Q: What does DFT (r2SCAN) give for antifluorite K2O in Fm-3m?
A: The K–O nearest-neighbor distance is 2.76 angstrom.

Task: estimate the r2SCAN+rVV10 shifted to the HSE06 gap result for Cs3KI4 in Cmmm.
Answer: threshold energy for direct absorption of 1 per micrometer 4.93 eV, calculated onset–gap separation (E_onset − E_gap) 0.02 eV, threshold energy for direct absorption of 10 per micrometer 5.45 eV, direct optical absorption coefficient α at λ = 589 nm 0.00 per μm and ideal solar cell efficiency η (thickness L = 0.5 μm, direct absorption) 0.0 %